DFT results

monoclinic RbN (rubidium nitride) (C2/m, No. 12); r2SCAN+rVV10; ΔH<sub>f</sub>: -0.2 eV/atom
triclinic Mn-Ir compound Mn<sub>2</sub>Ir (P-1, No. 2); r2SCAN; ΔH<sub>f</sub>: -0.4 eV/atom
monoclinic Ga<sub>2</sub>IrO<sub>5</sub> (gallium iridium oxide) (C2/c, No. 15); r2SCAN; ΔH<sub>f</sub>: -1.6 eV/atom
tetragonal chromium(III) fluoride (I4/mcm, No. 140); r2SCAN+U; ΔH<sub>f</sub>: -3.0 eV/atom [experiment: CrF3 (R-3c): formation enthalpy = -1110 kJ/mol, or -2.876 eV/atom (298 K)]